formula  space group  theory  remark  volume [Å³/atom]
Ra2LaOsO6  Fm-3m  r2SCAN+rVV10  not the ground state  16.1
MgAgAs-type TiPtGe  -  rev-vdW-DF2  -  17.9
wolframite-type scandium tantalate  -  DFT (PBEsol)  -  11.5
Ta2WMoN4  P3m1  r2SCAN meta-GGA  -  10.4